Computed values

[PBEsol] AgZn₂GaS₄ [Ama2, no. 40]: cell volume per atom = 20.2 Å^3/atom
[GAM] Pd2NiSn [P4/mmm]: cell volume per atom = 15.7 Å^3/atom
[r²SCAN] WInO₄ [Cmmm, no. 65], uniaxial strain ε = -1% along [010]: cell volume per atom = 12.1 Å^3/atom
[r2SCAN+D3(BJ)] SnGeSSe₃ [P3m1, no. 156], (0001) in-plane biaxial strain of +1.6%: cell volume per atom = 24.1 Å^3/atom
[PET-OMat-S (machine-learned potential)] ZrCr₆Ge₆ [P6/mmm, no. 191], uniaxial strain ε = -2.25% along [0001]: cell volume per atom = 13.9 Å^3/atom
[MACE-MPA-0 (machine-learned potential)] Au₃Cu₂ [P3̄m1, no. 164], uniaxial strain ε = +1.2% along [112̄0]: cell volume per atom = 17.0 Å^3/atom
[LDA] TiPt₃Au₂ [Cmmm, no. 65]: cell volume per atom = 15.2 Å^3/atom
[PET-OMat-S (machine-learned potential)] Cu₂SnTe₃ [Cc, no. 9], uniaxial strain ε = -3% along [001]: cell volume per atom = 29.1 Å^3/atom
[HSE06] Ga₄Al₃NAs₆ [R3m, no. 160]: cell volume per atom = 21.0 Å^3/atom
[PBEsol] CoNiAl₃ [Imm2, no. 44], (100) in-plane biaxial strain of +1%: cell volume per atom = 13.1 Å^3/atom
[HSE06] GeHfO3 [Pm-3m], at 9 GPa: cell volume per atom = 12.9 Å^3/atom
[Stillinger-Weber (force field)] Hg3Zn2S2Te3 [Imm2]: cell volume per atom = 27.5 Å^3/atom